DFT results

formula & case & theory & remark & result \\
\hline
SiO2 on Si0.5Ge0.5(001) biaxially strained to the Si lattice constant & O atom (bonded to 2 Si at 1.62 Å with an angle of 128°; 2.5 Å from the defect's centre; 3.6 Å into the amorphous SiO2 from the interface) at interstitial H (charge 0; spin moment 1 μB; 1.8 Å into the amorphous SiO2 from the interface) in a stack & HSE06 ΔSCF & atoms' shifts narrowly missed their lab check; one small model of the interface; the alloy is an ordered stand-in; the mean of any spin-split line & O 1s XPS peak shift toward higher binding energy from the average position inside the amorphous SiO2 before the defect is introduced -0.38 eV \\
a-InGaZnO (In:Ga:Zn = 3:1:1) & O atom (neighbours In at 2.11 Å (which has 5 O), In at 2.13 Å (6 O), In at 2.24 Å (5 O), In at 2.45 Å (7 O); 2.63 Å from the defect) at interstitial H (charge -1; as H on metal; nearest metals Zn at 1.6 Å, In at 2.0 Å, In at 2.7 Å, Ga at 3.1 Å and In at 3.4 Å) & LAK ΔSCF on r2SCAN geometries & not checked against measurements; a learned potential made the glass; usually not the lowest form at this charge; without the cell's charged background, about 0.2 eV higher per unit of positive charge & O 1s core-level binding energy shift relative to the O average in the defect-free film -0.42 eV \\
amorphous In-Ga-Zn oxide (In:Ga:Zn = 3:2:1) & O atom (of a hydroxyl; neighbours Zn at 2.01 Å (which has 5 O), Zn at 2.09 Å (6 O), Zn at 2.40 Å (6 O); H at 0.965 Å; 0.97 Å from the defect) at interstitial H (charge -1; as a hydroxyl; nearest metals Zn at 2.4 Å, Zn at 2.6 Å, Ga at 2.7 Å, In at 2.7 Å and In at 3.0 Å) & HSE06 ΔSCF on r2SCAN geometries & a learned potential made the glass; metals trap two of the electrons, and in HSE06 such forms are almost never as stable as charge +1; includes a lasting rearrangement of the glass; without the cell's charged background, about 0.2 eV higher per unit of positive charge & O 1s core-level binding energy shift relative to the O average in the defect-free film 0.58 eV \\
a-HfO2 on a-InGa3Zn2O8 & O atom (bonded to 3 Hf at 2.08 to 2.21 Å; 2.4 Å from the defect's centre; 1.6 Å into the amorphous HfO2 from the interface) at an O vacancy (charge 0; 1.1 Å into the amorphous HfO2 from the interface) in a stack & HSE06 ΔSCF & atoms' shifts narrowly missed their lab check; one small model of the interface & O 1s core-level shift relative to the same atom in the defect-free structure 0.09 eV \\
amorphous ZrO2 on amorphous Al2O3 & O atom (bonded to 4 Zr at 2.04 to 2.30 Å; 2.4 Å from the defect's centre; 6.0 Å into the amorphous ZrO2 from the other interface) at an O vacancy (charge +1; spin moment 1 μB; 5.7 Å into the amorphous ZrO2 from the interface) in a stack & PBEsol ΔSCF on HSE06 geometries & atoms' shifts narrowly missed their lab check; one small model of the interface; the mean of any spin-split line & O 1s XPS peak shift toward higher binding energy from the average position inside the amorphous ZrO2 before the defect is introduced 0.87 eV \\
SiO2 on Si(001) & O atom (bonded to 2 Si at 1.64 Å with an angle of 154°; 3.8 Å from the defect's centre; 0.3 Å into the Si from the interface) at a Si dangling bond (backed by three Si, a model of the Pb1 centre) with added S (charge -1; at the interface) in a stack & HSE06 ΔSCF & atoms' shifts narrowly missed their lab check; one small model of the interface & O 1s core-level shift relative to the same atom in the defect-free structure -0.54 eV \\
monoclinic ZrO2 & Ga_Zr–Ta_Zr, charge 0, atom: O with 1 Ga at 2.02 Å, 1 Ta at 2.05 Å and 1 Zr at 2.13 Å, 2.0 Å from the defect & PBEsol ΔSCF on r2SCAN geometries & such values missed their lab check & oxygen 1s core-electron binding energy minus its value at the same site in the defect-free lattice 0.11 eV; ΔE_B(O 1s) relative to the perfect-crystal O site average -0.11 eV \\
monoclinic HfO2(001)/amorphous SiO2 stack & O atom (bonded to 3 Hf at 2.02 to 2.09 Å; 2.5 Å from the defect's centre; 3.3 Å into the monoclinic HfO2 from the interface) at an O vacancy (charge -1; spin moment 1 μB; 2.5 Å into the monoclinic HfO2 from the interface) in a stack & PBEsol ΔSCF on HSE06 geometries & atoms' shifts narrowly missed their lab check; one small model of the interface; the mean of any spin-split line & O 1s XPS peak shift on the binding-energy scale, measured from the mean position inside the defect-free monoclinic-phase HfO2 -0.50 eV \\
bare a-Al2O3 surface & O atom (in C5H7O2; bonded to C, and to Al of the surface; one of 2 alike) of reacted acetylacetone (enol) (split into C5H7O2 (on Al) and H (on O)), surface coverage 0.90 nm⁻² & PBEsol ΔSCF on r2SCAN+rVV10 geometries & not checked against measurements; one small patch, and a learned potential made the glass; other products may be lower & O 1s XPS chemical shift from O bound to C in gas-phase acetylacetone (Hacac) 0.93 eV \\
a-SiO2 on a-InGaZnO4 & O atom (bonded to 1 W at 1.81 Å, 1 Ga at 1.91 Å and 1 In at 2.34 Å; bonded to the added W; 6.3 Å into the amorphous InGaZnO4 from the other interface) at W on Ga's site with added H (charge +4; 6.8 Å into the amorphous InGaZnO4 from the interface) in a stack & PBEsol ΔSCF on HSE06 geometries & atoms' shifts narrowly missed their lab check; one small model of the interface; includes a wider rearrangement of the stack; an unsure alignment & O 1s XPS peak shift toward higher binding energy from the average position inside the amorphous InGaZnO4 before the defect is introduced 1.91 eV; O 1s initial-state shift with respect to the average binding energy in the interior of the amorphous InGaZnO4 without the defect 1.90 eV; final-state term in ΔE_B(O 1s), taking the interior mean of the defect-free amorphous InGaZnO4 as zero 0.01 eV \\
amorphous GaZnO_x (Ga/Zn = 2/1) & O atom (neighbours Ga at 1.83 Å (which has 4 O), Ga at 1.94 Å (5 O), Ga at 1.95 Å (4 O); 2.88 Å from the defect) at interstitial H (charge -1; as H on metal; nearest metals Ga at 1.6 Å, Zn at 2.5 Å, Zn at 3.0 Å, Zn at 3.1 Å and Zn at 3.2 Å) & LAK ΔSCF on r2SCAN geometries & not checked against measurements; a learned potential made the glass; usually not the lowest form at this charge; without the cell's charged background, about 0.2 eV higher per unit of positive charge & O 1s core-level binding energy shift relative to the O average in the defect-free film -0.49 eV \\
hydroxylated wz-ZnO(0001) (5.6 μ-OH nm⁻²) & O atom (in CH3O; bonded to C, and to 3 Zn of the surface) of the adsorbed product of the step OH* + MeOH → OMe* + H2O, surface coverage 0.92 nm⁻² & r2SCAN ΔSCF on r2SCAN+rVV10 geometries & not checked against measurements; the slab has an unscreened polarization field; the product may have lower forms & O 1s CLS (ref. O bonded to H and C in MeOH gas) -4.77 eV; initial-state part of the O 1s shift (relative to O bonded to H and C in gaseous MeOH) -1.68 eV; final-state (screening) part of the O 1s shift (relative to O bonded to H and C in gaseous MeOH) -3.09 eV \\